Calculated properties

Crystal; System; Method; Remark; n-type Schottky barrier shift at the top interface with respect to the stoichiometric case [eV]
a shorted capacitor of tetragonal (P4mm) PbTiO3 (001) between RuO2-ended SrRuO3(001) electrodes; 17 cation planes thick, ending in PbO, cubic perovskite SrRuO3 strained to fit the film, abrupt single-domain model, with Ba in place of all the outermost cations at its top interface, polarized toward the top interface; TASK on r2SCAN+rVV10 geometries; "not checked against measurements; carriers spilled into the film in r2SCAN+rVV10, so barriers and fields reflect a pinned band edge, not the interface; a band edge is near the Fermi level in r2SCAN+rVV10, so carriers may spill into the film in the reference capacitor"; -0.36
short-circuited Mo(110)/Pca2_1-Hf0.5Zr0.5O2(001)/Mo(110) heterostructure; ordered-alloy slab of 8 cation planes, bcc Mo strained to fit the slab, abrupt single-domain approximation, all terminating cations at the upper interface exchanged for Y with 1/2 O taken out there for each, upward polarization with respect to cubic fluorite; LDA on r2SCAN+rVV10 geometries; not checked against measurements; -0.48
a shorted capacitor of wurtzite Al0.67Sc0.33N (0001) between Pt(111) electrodes; 8 cation planes thick, ordered alloy with zigzag chains of the rarer cation, fcc Pt strained to fit the film, abrupt single-domain model, with Si in place of all the outermost cations at its top interface, polarized toward the top interface; RPBE on r2SCAN+rVV10 geometries; "not checked against measurements; an electrode reconstructed"; 0.21
short-circuited metal-insulator-metal stack (metal: Al(111), insulator: wurtzite Al0.67Sc0.33N(0001)); 8 cation planes thick, ordered alloy with zigzag chains of the rarer cation, fcc Al strained to fit the film, abrupt single-domain model, with 1/3 H added for each outermost cation at its top interface, polarized toward the top interface; LDA on r2SCAN+rVV10 geometries; "not checked against measurements; an electrode reconstructed; an electrode reconstructed in the reference capacitor"; -0.22
(0001)-oriented wurtzite Al0.67Sc0.33N between short-circuited titanium-terminated TiN(111) electrodes; 8 cation planes thick, ordered alloy with zigzag chains of the rarer cation, rock-salt TiN strained to fit the film, abrupt single-domain model, with 1 N added for each outermost cation at its top interface, polarized away from the top interface; RPBE on r2SCAN+rVV10 geometries; "not checked against measurements; the electrode is strained by up to 5.6%; an electrode reconstructed"; 1.26
a shorted capacitor of polar (Pca21) Hf0.5Zr0.5O2 (001) between W(110) electrodes; 8 cation planes thick, ordered alloy, bcc W strained to fit the film, abrupt single-domain model, polarization counted from cubic fluorite, with 1/2 F added for each outermost cation at its top interface, polarized away from the top interface; RPBE on r2SCAN+rVV10 geometries; not checked against measurements; -0.17
short-circuited Ru(0001)/Pca2_1-Hf0.5Zr0.5O2(111)/Ru(0001) heterostructure; 6 cation planes thick, ordered alloy, hcp Ru strained to fit the film, abrupt single-domain model, polarization counted from cubic fluorite, with 1 O removed for each outermost cation at its top interface, polarized toward the top interface; PBEsol on r2SCAN+rVV10 geometries; not checked against measurements; -0.52
MFM capacitor at 0 V (ferroelectric: tetragonal P4mm PbTiO3 (001), both electrodes: Pt (001)); 17 cation planes thick, ending in TiO2, fcc Pt strained to fit the film, abrupt single-domain model, with Nb in place of all the outermost cations at its top interface, polarized away from the top interface; r2SCAN+rVV10; not checked against measurements; -0.43
shorted SrRuO3(001)/BaTiO3(001)/SrRuO3(001) MFM stack (tetragonal P4mm ferroelectric, SrO electrode termination); 17 cation planes thick, ending in TiO2, cubic perovskite SrRuO3 strained to fit the film, abrupt single-domain model, with Al in place of all the outermost cations at its top interface, polarized toward the top interface; PBEsol on r2SCAN+rVV10 geometries; "not checked against measurements; sensitive to spin"; 0.78
shorted metal-ferroelectric-metal structure of Pca2_1 Hf0.5Zr0.5O2(001) with Ti-terminated TiN(111) as top and bottom electrodes; single-domain ordered alloy with 8 cation layers, abrupt contacts to rock-salt TiN strained to the film's lattice, zero of polarization at cubic fluorite, polarized away from the top contact, where 1/2 O is added per outermost cation; RPBE on r2SCAN+rVV10 geometries; "not checked against measurements; the film became distorted at an interface; the reference film became distorted at an interface"; -0.15